When the reaction HfCpCl* → HfCl* + (Cp)* on Si-terminated HfSi(210) (axes b < c < a) is calculated with rev-vdW-DF2 (remark: a much lower path may exist), the TS Hf···C distance (bond cleavage) is 3.25 Å, the absolute value of the transition-state imaginary frequency, frozen slab is 71 cm⁻¹, the net Bader charge on the adsorbate in the activated complex is -0.06 e and the ΔZPE‡ (forward) is -0.05 eV.